DFT results

| crystal | case | method | remark | result |
|---|---|---|---|---|
| reaction Rh(Cp)* + H* → Rh* + CpH* on Rh(100) | - | RPBE//rev-vdW-DF2 | this method puts whole depositions too far uphill | reaction energy (each species adsorbed separately) 0.79 eV |
| organosilica glass (SiCOH) with Si:CH3 = 3:1 (model composition Si30C10O55H30) | reaction Si-CH3 + CH3OH → Si-OCH3 + CH4 of one molecule with one Si-CH3 bond, bond length 1.83 Å at one typical site, attacked Si: O 1.61, 1.63, 1.65 Å, C 1.83 Å, leaving C neighbours 3 H and 1 Si, angles with the bond 110°, 111°, 112° | rev-vdW-DF2 on r²SCAN+rVV10 geometries | the same calculation in r2SCAN+rVV10 missed its lab check on reaction energies; the glass is a bond-switching model | reaction energy (from the free gas and the empty glass, with the by-product removed to the gas, negative if favourable) -1.14 eV |
| the reaction SiH4* + Br* → SiH3* + HBr* on Si-terminated HfSi(210) (axes b < c < a) | - | RPBE//rev-vdW-DF2 | not checked against measurements | reaction energy (each species adsorbed separately) 1.46 eV |
| the reaction CHCN* → CH* + CN* on Al/Ru-terminated RuAl(110) | - | optB88-vdW//rev-vdW-DF2 | not checked against measurements | reaction energy (each species adsorbed separately) -0.85 eV |